First-principles data

## Mg2HfZrAu4 (space group P4/mmm, #123)
SCAN results
density of states N(E) averaged over approximately EF ± 0.2 eV: 0.464 states/eV per atom

## Hf3Zr (space group Pmm2, #25)
HISS+SOC results
density of states N(E) averaged over approximately EF ± 0.2 eV: 0.445 states/eV per atom
mean carrier speed at the Fermi energy: 5.822 10⁵ m/s

## TaMoSi3C5 (space group R3m, #160)
LAK results
density of states N(E) averaged over approximately EF ± 0.2 eV: 0.329 states/eV per atom

## LaCu2Zn2 (space group I4/mmm, #139), under biaxial strain of +3% in the (110) plane
HSE06 results
density of states N(E) averaged over approximately EF ± 0.2 eV: 0.502 states/eV per atom
ΔE vs. the undeformed cell: 5.233 meV/atom
average of the two in-plane principal stresses (tension taken as positive): 2.063 GPa